Computed values

hexagonal CaZnGe [P63/mmc] was studied in r2SCAN, where its V_zz at the Zn nucleus equals 9.64 ×10²¹ V/m², its η of the EFG at Zn equals 0.00, its Zn quadrupolar coupling constant C_Q (absolute value) equals 28.4 MHz and its highest Zn NQR frequency equals 8.53 MHz. Within r2SCAN, rhombohedral YRu3Si7 [R-3c] is found to have a V_zz at the Y nucleus of 4.82 ×10²¹ V/m², a η of the EFG at Y of 0.00, a V_zz at the Ru nucleus of -2.54 ×10²¹ V/m², a η of the EFG at Ru of 0.71, a Ru quadrupolar coupling constant C_Q (absolute value) of 28.3 MHz and a highest Ru NQR frequency of 7.85 MHz.